DFT results

Crystal; Case; Theory; Remark; Result
anti-aligned van der Waals bilayer of CdCl2 with an AbC bottom layer and a CbA top layer; site order: bottom to top, uppercase = anion; rev-vdW-DF2; not checked against measurements; "stacking energy with respect to AbC AcB 57.55 meV per unit cell; interlayer distance between facing atomic planes 3.607 Å"
antiparallel bilayer of CdI2-type ZnBr2 on SnSe2 midway between AbC AcB and AbC BaC stacking; atomic planes listed from the bottom, A/B/C for anions, layers strained to share one in-plane unit cell; rev-vdW-DF2; "not checked against measurements; sensitive to the choice of valence shells"; "stacking energy with respect to AbC AcB 14.72 meV per unit cell; interlayer distance between facing atomic planes 3.301 Å"
antiparallel bilayer made of MgBr2 lying on SnSe2, stacked midway between the AbC AcB and AbC BaC configurations; atomic planes listed from the bottom, A/B/C for anions, layers strained to share one in-plane unit cell; DFT-LDA; not checked against measurements; "stacking energy with respect to AbC AcB 13.48 meV per unit cell; interlayer distance between facing atomic planes 3.215 Å; electrostatic potential of the top vacuum region relative to the bottom one 146.4 mV"
a bilayer of HfSSe (S-Hf-Se from the bottom) on ZrS2 in AbC CbA stacking; sites lettered from the bottom, anions in capitals, strained to a common lattice; HSE06-D3(BJ) on r2SCAN+rVV10 geometries; "not checked against measurements; sensitive to the layer spacing, which this method didn't relax"; stacking energy with respect to AbC AcB 100.02 meV per unit cell
bilayer of HfSSe (Se-Hf-S from the bottom) on HfSSe (S-Hf-Se from the bottom) in AbC CbA stacking; site order: bottom to top, uppercase = anion; optB86b-vdW; "not checked against measurements; sensitive to the choice of valence shells"; "stacking energy with respect to AbC AcB 68.86 meV per unit cell; interlayer distance between facing atomic planes 3.648 Å"
an antiparallel bilayer of MgBr2 on HfSe2 in AbC CbA stacking; sites lettered from the bottom, anions in capitals, strained to a common lattice; DFT-LDA; not checked against measurements; "stacking energy with respect to AbC AcB 52.97 meV per unit cell; interlayer distance between facing atomic planes 3.677 Å; electrostatic potential of the top vacuum region relative to the bottom one 122.2 mV"
bilayer of SnSSe (S-Sn-Se from the bottom) with its upper layer shifted 5/6 of the cell's long diagonal from AbC CbA stacking; sites lettered from the bottom, anions in capitals, AbC AcB is at 1/3; r2SCAN+rVV10; not checked against measurements; "stacking energy with respect to AbC AcB 49.26 meV per unit cell; interlayer distance between facing atomic planes 3.532 Å; electrostatic potential of the top vacuum region relative to the bottom one 588.8 mV"
ZrSSe over HfSe2 (S, Zr and Se planes from the bottom up) at the AbC AcB/AbC BaC midpoint stacking; atomic planes listed from the bottom, A/B/C for anions, layers strained to share one in-plane unit cell; HSE06-D3(BJ) on r2SCAN+rVV10 geometries; "not checked against measurements; sensitive to the layer spacing, which this method didn't relax"; stacking energy with respect to AbC AcB 18.87 meV per unit cell